DFT results

According to r²SCAN+rVV10 with independent particles and HSE06's gap, at 589 nm, Sb2SiS4F4 (space group C2) has a birefringence at 589 nm (if below the direct band gap) of 0.857 and a real part of the refractive index at 589 nm (provided the direct gap exceeds the photon energy) of 2.60.
At the r²SCAN+rVV10 with independent particles and HSE06's gap, at 589 nm level, Cl1 F1 Sn1 (space group #129) shows a birefringence at 589 nm (if below the direct band gap) of 0.225 and a real part of the refractive index at 589 nm (provided the direct gap exceeds the photon energy) of 2.30.